Cu2Cr3TaS8 (R-3m), (10-11) surface, ending in half a plane of Cr over Cu; DFT (r2SCAN); work function 4.67 eV
Sr6Al7O16 (I-43d, #220), (211) face, terminated by a half-occupied layer of O over O and SrO2; DFT (r2SCAN); work function 3.29 eV
Ca2AgSi3 (Fmmm, #69), (001) face, terminated by 2 Ca over AgSi; DFT (r2SCAN); work function 2.83 eV
A15 Mo3Al (Pm-3n, #223), (110) face, terminated by a half-occupied layer of Al over Mo; DFT (r2SCAN); work function 4.45 eV
ZrIn (P4/mmm, #123), (101) face, terminated by ZrIn over ZrIn; DFT (r2SCAN); work function 4.16 eV
cubic Pt3Al, (110) face, terminated by a half-occupied layer of PtAl over 2 Pt; DFT (r2SCAN); work function 4.98 eV
Ca12Zn5In (Immm), (011) surface, ending in 2 Ca over Zn; DFT (r2SCAN); work function 2.63 eV
Ag2F5 (P-1, #2), (1-10) face, terminated by Ag over 2 F; DFT (r2SCAN); work function 7.80 eV
Y2Ni2Sn (Immm, #71), (011) face, terminated by YNi over Sn; DFT (r2SCAN); work function 2.96 eV
hexagonal Mn2P, (10-10) face, terminated by Mn over P, Mn and MnP; DFT (r2SCAN); work function 4.25 eV
TaCrP (Pnma, #62), (210) face, terminated by P over Ta; DFT (r2SCAN); work function 4.37 eV
Sr4Ir6O19 (I23, #197), (110) face, terminated by Ir over SrO2; DFT (r2SCAN); work function 5.00 eV
CeIr2 (Fd-3m), (110) surface, ending in CeIr over Ir; DFT (r2SCAN); work function 2.97 eV
Sr3Tl5 (Cmcm, #63), (110) face, terminated by a half-occupied layer of Tl over Tl; DFT (r2SCAN); work function 3.34 eV
TiP (P63/mmc, #194), (10-11) face, terminated by a half-occupied layer of P over P and Ti; DFT (r2SCAN); work function 4.66 eV
Bi8Se9 (R-3m, #166), (0001) face, terminated by Se over Bi, Se, Bi, Se, Se, Bi, Se, Bi, Se and Bi; r²SCAN+rVV10; work function 5.02 eV